According to DFT-PBEsol, an ordered Mg₀.₂₅Zn₀.₇₅O(0 1 0) slab (P2₁/m) (film 4.5 angstroms in thickness) has a work function of 4.67 eV.
According to DFT-r2SCAN, a Hf1 P2 Sc1(101̄0) slab (R3̄m) (film 5.3 angstroms in thickness) has a work function of 4.21 eV.
At the N12 level, a 2D sheet of ordered ZrS₀.₅Se₀.₅Te (Pm) (1L) (remark: doubtful) shows a work function of 4.52 eV.
At the DFT-r2SCAN level, a film with its surfaces parallel to the (110) planes of Ag1 Cu1 La1 Y1 (thickness ≈ 8 Å, Au substituted for the outermost Ag) shows a work function of 3.01 eV.
At the HSEsol level, a film with its surfaces parallel to the (110) planes of Mg2 Ni2 Sc3 (thickness: approx. 11 Å, indexing: ordered cell, substitution: Cd for outermost Mg) (remark: doubtful) shows a work function of 3.84 eV.
At the WC level, a Mo3 Nb2 Ta1(0 1 0) slab (Amm2) (film 8.0 angstroms in thickness) shows a work function of 3.42 eV.
According to DFT-r2SCAN, a Pt3 Sn2(0 0 1) slab (Pnma) (film 8.8 angstroms in thickness) has a work function of 4.92 eV.
According to r2SCAN+SOC, a C3 Nb2 Ta1(1 0 0) slab (P4/nmm) (film 4.7 angstroms in thickness) has a work function of 4.02 eV.
At the optB88-vdW level, a Ba1 Cu1 Mn1 Se3(1 1 0) slab (Cmcm) (film 11.4 angstroms in thickness) shows a work function of 4.28 eV.
According to DFT-PBEsol, a Cu4 Sn2 Sr1(1 0 1) slab (I4/mcm) (film 11.2 angstroms in thickness) has a work function of 3.93 eV.
At the DFT-PBEsol level, a Mo1 Nb2 W2(1 1 0) slab (Fmm2) (film 9.1 angstroms in thickness) shows a work function of 4.09 eV.
According to DFT-HSE06, a Bi1 Se2 Ti1(112̄0) slab (P6̄m2) (film 3.5 angstroms in thickness) (remark: doubtful) has a work function of 5.01 eV.
According to HISS, a Ta5 W1(0 1 0) slab (Cmmm) (film 13.8 angstroms in thickness) has a work function of 5.05 eV.
According to MS-PBEl, an ordered YTe₀.₅S₀.₅(112̄0) slab (R3m) (film 7.9 angstroms in thickness) has a work function of 3.09 eV.
According to DFT-PBEsol, the (11-20) surface of CoPtNiAl (R3m) (4.0 Å film) has a work function of 4.63 eV.
At the DFT-r2SCAN level, a C1 Mg2 Ni4(0 0 1) slab (I4₁/amd) (film 5.6 angstroms in thickness) shows a work function of 4.11 eV.
According to DFT-HSE06, an ordered Hf₁.₅Ti₀.₅BiP(112̄0) slab (P3m1) (film 3.8 angstroms in thickness) has a work function of 4.40 eV.
At the DFT-PBEsol level, the point defect Li_Zn in a sheet of zinc molybdate (ZnMoO₄) (sublattice concentration 1/6) (remark: doubtful) shows a work function of 7.90 eV.
At the DFT-r2SCAN level, a Ca1 Fe1 Ge2 Ir1(1 0 0) slab (I4̄m2) (film 8.1 angstroms in thickness) shows a work function of 4.03 eV.
According to r2SCAN+SOC, an Al1 Au2 Ca2(1 0 0) slab (C2/c) (film 19.7 angstroms in thickness) has a work function of 2.71 eV.
At the rev-vdW-DF2 level, a film with its surfaces parallel to the (100) planes of Au3 Ba1 Ge1 (≈12-Å-thick layer, indices in the ordered crystal's lattice basis) shows a work function of 4.02 eV.
According to DFT-HSE06, a V4 W1(112̄0) slab (R3̄m) (film 8.5 angstroms in thickness) has a work function of 4.93 eV.
At the DFT-PBEsol level, an As2 Ni2 U1(1 0 0) slab (P4/nmm) (film 4.1 angstroms in thickness) shows a work function of 4.48 eV.
At the r2SCAN+SOC level, a Ba2 In1 Te4(1 0 0) slab (P2₁/m) (film 7.8 angstroms in thickness) (remark: doubtful) shows a work function of 4.56 eV.